Computed values

(0001) rhombohedral Pt2KTe3 surface [No. 166], slab: large by r²SCAN => adsorption energy of OH by r2SCAN 1.26 eV, adsorption energy of OOH by r2SCAN 4.49 eV, adsorption energy of OH less that of OOH by r2SCAN -3.223 eV
orthorhombic Ga3O3N [No. 44] by HSE => calculated least direct gap 2.41 eV, calculated band gap with spin-orbit coupling 2.41 eV